Computed values

WSi (tungsten silicide), (101) film, ~11 Å thick / HSE06 hybrid DFT / average DOS within approximately ±0.2 eV of the Fermi level 0.212 states/eV per atom
Ti3Zr2C2N3(100) surface (C2/m), 4.5 Å thin film / DFT (PBEsol) / average DOS within approximately ±0.2 eV of the Fermi level 0.568 states/eV per atom
V-Rh-Co compound V4Rh4Co (I4/mmm), (001)-oriented surface, 3.6 Å thin film / HISS / average DOS within approximately ±0.2 eV of the Fermi level 0.434 states/eV per atom
CaYCu2Ga4 (Amm2), (010) surface, 10.6 Å film / r2SCAN meta-GGA / average DOS within approximately ±0.2 eV of the Fermi level 0.382 states/eV per atom
Ti-Rh-Zn compound TiRh5Zn2 (I4/mmm) / r2SCAN meta-GGA / average DOS within approximately ±0.2 eV of the Fermi level 0.501 states/eV per atom
Ba2Pt6GaAs (R-3m), (11-20) surface, 6.7 Å film / r²SCAN+SOC (remark: doubtful: the average over energy may be far from the value at the Fermi level itself, and can even change the other way) / average DOS within approximately ±0.2 eV of the Fermi level 0.554 states/eV per atom
TiRh, (001) film, about 8 Å thick, with Ir for the outermost Rh / r2SCAN meta-GGA / average DOS within approximately ±0.2 eV of the Fermi level 0.694 states/eV per atom
IrSi (iridium silicide) (P21/c), (010)-oriented surface, 15.9 Å thin film / HSE06 hybrid DFT / average DOS within approximately ±0.2 eV of the Fermi level 0.144 states/eV per atom
Ti-Au compound TiAu2 (I4/mmm), (101)-oriented surface, 15.8 Å thin film / WC / average DOS within approximately ±0.2 eV of the Fermi level 0.857 states/eV per atom / spin polarisation near the Fermi level 19.53 % / max. atomic spin moment m_s 0.345 μB
In3B2PAs4(100) surface (Imm2), 7.6 Å thin film / DFT-LDA / average DOS within approximately ±0.2 eV of the Fermi level 0.121 states/eV per atom
TiTaCu (P4/nmm), (100) surface, 9.5 Å film / HSEsol / average DOS within approximately ±0.2 eV of the Fermi level 0.677 states/eV per atom
Ti4Rh5Al (P4/mmm) / DFT-LDA / average DOS within approximately ±0.2 eV of the Fermi level 0.973 states/eV per atom
Ca3Al2Si2 (calcium aluminum silicide) (Immm), (010)-oriented surface, 8.9 Å thin film / r²SCAN+rVV10 (remark: doubtful) / average DOS within approximately ±0.2 eV of the Fermi level 0.497 states/eV per atom
SrPd4Si2 (P42/mnm), (001) surface, 9.4 Å film / mTASK (remark: doubtful) / average DOS within approximately ±0.2 eV of the Fermi level 0.516 states/eV per atom
ordered RuGe0.25Si0.75(110) surface (P4/mmm), 10.4 Å thin film / DFT (PBEsol) / average DOS within approximately ±0.2 eV of the Fermi level 0.378 states/eV per atom
ScAgGa (P-62m), (10-10) surface, 19.2 Å film / mBEEF (remark: doubtful) / average DOS within approximately ±0.2 eV of the Fermi level 0.482 states/eV per atom
CuIrS2 (copper iridium sulfide), (11-20) film, about 14 Å thick, orientation given in the ordered crystal's axes, with ruthenium in place of the outermost iridium / DFT (PBEsol) / average DOS within approximately ±0.2 eV of the Fermi level 0.321 states/eV per atom
CaAg2Ga (Pnma), (100) surface, 7.7 Å film / MS-B86bl (remark: doubtful) / average DOS within approximately ±0.2 eV of the Fermi level 0.454 states/eV per atom
Nb2Ru6B (niobium ruthenium boride) (Fm-3m), (111)-oriented surface, 4.5 Å thin film / HSE12 / average DOS within approximately ±0.2 eV of the Fermi level 0.830 states/eV per atom
Pd-Au-Cu compound Pd2AuCu2 (C2/m), (001)-oriented surface, 4.3 Å thin film / TASK / average DOS within approximately ±0.2 eV of the Fermi level 0.448 states/eV per atom
Mg-Ag-Sn compound Mg8Ag6Sn (R-3), (0001)-oriented surface, 11.2 Å thin film / HSE06 hybrid DFT (remark: doubtful) / average DOS within approximately ±0.2 eV of the Fermi level 0.292 states/eV per atom
Ta-Mo-Pt compound Ta5Mo4Pt (P4/mmm), (110)-oriented surface, 9.1 Å thin film / r²SCAN+SOC (remark: doubtful) / average DOS within approximately ±0.2 eV of the Fermi level 0.674 states/eV per atom
V3W (Fm-3m), (110) surface, 6.4 Å film / HSE06 hybrid DFT / average DOS within approximately ±0.2 eV of the Fermi level 0.939 states/eV per atom
V2ZnN (vanadium zinc nitride) (R-3m), (11-20)-oriented surface, 7.1 Å thin film / HSE06 hybrid DFT / average DOS within approximately ±0.2 eV of the Fermi level 0.335 states/eV per atom